Simulation summary

RaTe3 (space group P-421m) by r²SCAN+rVV10 => V/N 36.8 Å^3/atom
TiHfO4 (space group P2/c) by DFT-r2SCAN => V/N 11.1 Å^3/atom
Ac2NaCsO4 (space group P3m1) by DFT-PBEsol => V/N 19.7 Å^3/atom
NbLiB4 (space group P6/mmm) by DFT-r2SCAN => V/N 9.3 Å^3/atom
Nb2SrBaO6 (space group P4/mmm) by DFT-r2SCAN => V/N 13.5 Å^3/atom
MnRb2Br4 (space group I4/mmm) by r²SCAN+U+rVV10 => V/N 33.9 Å^3/atom
Cd7Sb2 (space group R-3m) by r²SCAN+rVV10 => V/N 24.7 Å^3/atom
BiAuS2 (space group Fd-3m) by r²SCAN+D4 => V/N 21.6 Å^3/atom